First-principles data

Formula	System	Functional	Remark	Number of contacts per unit area between film Zr and electrode Ir atoms [per nm²]	Closest Zr(film)···Ir(electrode) contact [angstrom]	Mean contact distance d(Zr_film–Ir_electrode) [angstrom]
a shorted capacitor of polar (Pca21) Hf0.5Zr0.5O2 (001) between O-ended IrO2(100) electrodes	10 cation planes thick, ordered alloy, rutile IrO2 strained to fit the film, abrupt single-domain model, polarization counted from cubic fluorite, at the interface that the polarization points toward	r2SCAN+rVV10	not checked against measurements; the film became distorted at an interface; the film reconstructed here	7.6	2.94	3.24